Simulation summary

Q: What does GGA-PBEsol give for a substitutional Sb impurity at the Ge site in YMgGe [I4/mmm, No. 139] (sublattice concentration 1/10)?
A: The near-Fermi-level density of states (DOS, window half-width ≈ 0.4 eV) is 0.345 states/eV per atom.